1. Al9In3N2 [P-3m1]: HSE average volume per atom 17 Å3/atom
2. CoCu [#51], 20 GPa: r²SCAN average volume per atom 10 Å3/atom